Computed values

second transition state in the aqueous oxidation of the Ge-Si bond of Ge(OH)2F-SiH3 (a cluster model of SiGe) by peracetic acid, 3 further explicit waters, etchant at 1 mol/L, multistep oxidation; at this point: Si-O forms and Ge-O breaks by B3LYP-D4/C-PCM -> d(Ge–Si) for the bond to the leaving group 2.405 angstrom, unsigned wavenumber of the imaginary mode 56 cm⁻¹
fourth intermediate in the aqueous oxidation of the Ge-Si bond of GeH(OH)2-SiH3 (a cluster model of SiGe) by H2O2 with HF, 3 further explicit waters, etchant at 1 mol/L, its parts already together, multistep oxidation; at this point: with the bond broken and nothing in its place by B3LYP-D4/C-PCM -> d(Ge–Si) for the bond to the leaving group 5.396 angstrom